Computed values

| formula | system | functional | HOMO energy [eV] | LUMO energy (may be a diffuse state) [eV] | continuum solvation energy [kJ/mol] | dipole moment (about the center of mass) [D] |
|---|---|---|---|---|---|---|
| [VO(NH3)(OH)(H2O)3]⁺ in aqueous solution | distorted octahedral, doublet | ωB97M-V/SMD//B3LYP-D4 with no outer waters | -9.831 | 0.482 | -366.0 | 11.53 |
| [Cd(C2O4)2(H2O)2]²⁻ dianion in the aqueous phase | distorted octahedral, singlet, ligand bound by 4 carboxyl O; ligand, in any protonation state: oxalate | ωB97M-V/SMD//B3LYP-D4 with no outer waters | -9.389 | 0.677 | -890.4 | 21.65 |